First-principles data

Zr_Al at the Σ5 (310)[001] STGB of CsCl-type RhAl, lowest-energy site, one solute atom per 0.84 nm² by r2SCAN meta-GGA → distance from the Zr solute to the nearest Rh atom 2.73 Å, distance from the Zr solute to the nearest Al atom 3.03 Å, Voronoi volume of the Zr solute 16.5 Å3